Crystal & System & Theory & Remark & Zero phonon line (hole capture at charge -1) [eV] & Relaxation energy (hole capture at charge -1) [eV] & Mean phonon energy (hole capture at charge -1) [meV] & Classical barrier to nonradiative capture (hole capture at charge -1) [eV] & Emission width at 300 K (hole capture at charge -1) [eV] \\
\hline
rhombohedral perovskite lanthanum aluminate & Bi replacing La (Bi$_{La}$) & r2SCAN with HSE06 band edges & a less sure level; a charge may not be stable & 5.04 & 1.07 & 59 & 3.71 & 0.65 \\